Task: estimate the r²SCAN+rVV10 result for K4SrI6 (R-3c, #167).
Answer: modulus of rigidity 6 GPa and elastic modulus 16 GPa